Calculated properties

When a bilayer of H-WSTe (S-W-Te from the bottom) on H-WSTe (Te-W-S from the bottom) in AbA BcB stacking (sites lettered from the bottom, anions in capitals) is calculated with rev-vdW-DF2 (remark: not checked against measurements; sensitive to the choice of valence shells), the interlayer spacing between the facing atomic planes is 2.948 Å.

When a bilayer of GaSe-type Ga2SeTe (Se-Ga-Ga-Te from the bottom) on SnSe2 in AbC AbbA stacking (stacking order: bottom → top, anions: uppercase, in-plane lattices: strained to match) is calculated with DFT (LDA) (remark: not checked against measurements; rough, as the gap is nearly or fully closed), the interlayer spacing between the facing atomic planes is 2.834 Å, the electrostatic potential step (vacuum above minus below) is 507.0 mV, the interlayer shear mode of rigid layers is 18.5 cm-1 and the interlayer breathing mode of rigid layers is 26.2 cm-1.

We ran optB86b-vdW on an antiparallel heterostructure with CdI2-type ZnCl2 as the upper layer and HfS2 as the lower layer, AbC AcB stacked (stacking order: bottom → top, anions: uppercase, in-plane lattices: strained to match) (remark: not checked against measurements) and found that its interlayer spacing between the facing atomic planes is 3.038 Å, its electrostatic potential step (vacuum above minus below) is 88.2 mV, its interlayer shear mode of rigid layers is 16.9 cm-1 and its interlayer breathing mode of rigid layers is 34.8 cm-1.

We ran optB86b-vdW on a bilayer of GaSe-type GaInS2 (S-Ga-In-S from the bottom) on GaSe-type GaInS2 (S-In-Ga-S from the bottom) in AbbA BaaB stacking (registry given bottom first, anions in caps) (remark: not checked against measurements) and found that its interlayer spacing between the facing atomic planes is 3.104 Å, its interlayer shear mode of rigid layers is 14.9 cm-1 and its interlayer breathing mode of rigid layers is 29.0 cm-1.

When monolayer AlSe (GaSe type) on monolayer PtSe2, parallel-stacked, AbC AbbA (stacking order: bottom → top, anions: uppercase, in-plane lattices: strained to match) is calculated with r2SCAN+rVV10 (remark: not checked against measurements), the interlayer spacing between the facing atomic planes is 3.206 Å, the electrostatic potential step (vacuum above minus below) is 238.0 mV, the interlayer shear mode of rigid layers is 14.7 cm-1, the interlayer breathing mode of rigid layers is 25.3 cm-1 and the electron transfer from the lower layer to the upper is -6.49 ×10¹² cm⁻².

We ran r2SCAN+rVV10 on an antiparallel bilayer of Bi2Se3 in AbCaB CbAcB stacking (registry given bottom first, anions in caps) and found that its interlayer spacing between the facing atomic planes is 2.883 Å, its interlayer shear mode of rigid layers is 11.3 cm-1 and its interlayer breathing mode of rigid layers is 19.1 cm-1.